With r2SCAN, we obtain for Sn on Ga's site next to a vacancy of As in zinc-blende GaAs in F-43m (net spin 0 μB at charge 0 and 1 μB at charge -1) (remark: the same atoms are lower as another defect; such energies were too low in their lab check) a vertical optical ionization energy, electron to the conduction band, initial charge state -1 of 0.40 eV and a vertical PL energy, valence band hole captured by the defect at q = -1 of 0.56 eV.
With HSE06, we obtain for a defect pair of a sulfur atom occupying a carbon lattice site and a germanium atom occupying a silicon lattice site in 4H-silicon carbide (hh configuration (C at an h site, Si at an h site), magnetic moment 1 μB in charge state +1 and 0 μB in charge state 0) (remark: the pair isn't bound at some charges; such energies were too low in their lab check) a vertical optical ionization energy, electron to the conduction band, initial charge state 0 of 0.93 eV, a vertical PL energy, valence band hole captured by the defect at q = 0 of 2.21 eV and a vertical excitation energy from the VBM to the defect level, initial charge state +1 of 3.11 eV.